When the reaction AsH3(g) → AsH2* + H* (dissociative adsorption) at two neighbouring rebonded atoms at a step's foot (bare Si and bare Si) on clean Si(001)-(2×1) terraces separated by rebonded SB steps (4.73 nm² simulation cell) is calculated with r2SCAN+rVV10 (remark: not checked against measurements; a structure isn't fully relaxed; the steps were kept buckled, though a level form with spins is lower in some methods), the reaction energy relative to the separated reactants is -2.67 eV.

We ran r2SCAN on an O atom (bonded to 4 In; 3.43 Å from the defect) at interstitial H (charge -1; as H on metal; nearest metals In at 1.9 Å, In at 2.1 Å, In at 2.9 Å, In at 3.2 Å and In at 3.7 Å) in a-In–Ga–Zn–O with cation ratio In:Ga:Zn = 3:1:1 (remark: such values missed their lab check; a learned potential made the glass; usually not the lowest form at this charge; includes a lasting rearrangement of the glass) and found that its ¹⁷O QCC (C_Q) is -2.95 MHz and its quadrupolar asymmetry is 0.89.